First-principles data

DFT-HSE06 predicts that Cr4Al in R-3m (temperature: 300) has a four-phonon scattering fraction for heat-carrying phonons at 300 K (BTE, HSE06) of 7.0 % and a HSE06 BTE mean free path Λ_50 at 50% thermal conductivity accumulation at 300 K of 53.7 nm.
DFT-HSE06 predicts that nickel oxyhydroxide in Pnma (temperature: 300) has a four-phonon scattering fraction for heat-carrying phonons at 300 K (BTE, HSE06) of 7.2 %, a HSE06 BTE mean free path Λ_50 at 50% thermal conductivity accumulation at 300 K of 47.0 nm and an increase in lattice thermal conductivity on isotopic purification at 300 K (HSE06) of 4.3 %.
DFT-HSE06 predicts that Cu3O4 in P4/m (temperature: 300) has a four-phonon scattering fraction for heat-carrying phonons at 300 K (BTE, HSE06) of 7.8 % and a HSE06 BTE mean free path Λ_50 at 50% thermal conductivity accumulation at 300 K of 71.3 nm.
DFT-HSE06 predicts that Cu3FeTa3O12 in R-3 (temperature: 300) has a four-phonon scattering fraction for heat-carrying phonons at 300 K (BTE, HSE06) of 6.9 % and a HSE06 BTE mean free path Λ_50 at 50% thermal conductivity accumulation at 300 K of 27.5 nm.
DFT-HSE06 gives NdCrB4 in Cmmm (temperature: 300) a four-phonon scattering fraction for heat-carrying phonons at 300 K (BTE, HSE06) of 1.1 %, a HSE06 BTE mean free path Λ_50 at 50% thermal conductivity accumulation at 300 K of 259.9 nm and an increase in lattice thermal conductivity on isotopic purification at 300 K (HSE06) of 13.0 %.
DFT-HSE06 gives Co3CrO6 in R3 (temperature: 300) a four-phonon scattering fraction for heat-carrying phonons at 300 K (BTE, HSE06) of 1.1 % and a HSE06 BTE mean free path Λ_50 at 50% thermal conductivity accumulation at 300 K of 137.5 nm.
DFT-HSE06 gives Ni4VO5 in I4/m (temperature: 300) a four-phonon scattering fraction for heat-carrying phonons at 300 K (BTE, HSE06) of 4.8 %, a HSE06 BTE mean free path Λ_50 at 50% thermal conductivity accumulation at 300 K of 96.4 nm and an increase in lattice thermal conductivity on isotopic purification at 300 K (HSE06) of 1.9 %.
DFT-HSE06 gives MgNiMnF6 in P42nm (temperature: 300) a four-phonon scattering fraction for heat-carrying phonons at 300 K (BTE, HSE06) of 7.4 % and a HSE06 BTE mean free path Λ_50 at 50% thermal conductivity accumulation at 300 K of 21.8 nm.